| crystal | space group | case | functional | net magnetization [μ_B/atom] |
|---|---|---|---|---|
| monoclinic Fe5Ga | C2/m, no. 12 | +0.8% [010] uniaxial strain | DFT-PBEsol | 1.83 |
| trigonal Mo2Nb2Se5Te3 | P3m1, no. 156 | - | revTPSS | 0.00 |